- Ba3SrNb2O9 (P-3m1, trigonal): PBE a-axis length 6.007 Å, unit-cell parameter c 7.753 Å
- MoCrSi2 (P2_1, monoclinic): PET-OMat-S (machine-learned potential) formation energy -0.29 eV atom⁻¹
- NiAgAl3 (P3m1): PBE cell volume per atom 15.8 Å³/atom
- rhombohedral BiAlO3 (R3c, rhombohedral): PBE cell volume per atom 11.4 Å³/atom
- SnSiO4, (010) slab, t_film ≈ 9 Å, surface ∥ parent {100}_tet: HSE06 electron affinity (EA) 5.32 eV
- WS2 (P6_3/mmc, hexagonal), freestanding sheet, 1L: rev-vdW-DF2 mh* (harmonic average over directions) 0.416 mₑ
- CuSn4 (Ccce, orthorhombic), (110) slab, film thickness 11.3 Å: PBE WF 4.14 eV
- MoAl12 (Im-3, cubic), (001) slab, film thickness 11.3 Å: PBEsol average DOS within approximately ±0.2 eV of the Fermi level 0.452 states/eV per atom
- GaAlNAs (P3m1), (11-20) surface, 7.0 Å film: PET-MAD-S 1.6 (machine-learned potential) surface energy σ 0.13 J/m^2
- YRu2Si2 (I4/mmm, tetragonal), substitutional Ca impurity at the Y site, 1 in every 5 substituted: PBEsol average DOS within approximately ±0.4 eV of the Fermi level 0.497 states/eV per atom
- AuIn2Sn2 (C2/m, monoclinic), (001) slab, film thickness 6.4 Å: revPBE average DOS within approximately ±0.2 eV of the Fermi level 0.442 states/eV per atom
- Mg5Au (R32, rhombohedral), neutral Au-on-Mg antisite (next to 3 Au and 9 Mg), Mg-rich limit, 24-atom supercell: r²SCAN ΔEf 0.10 eV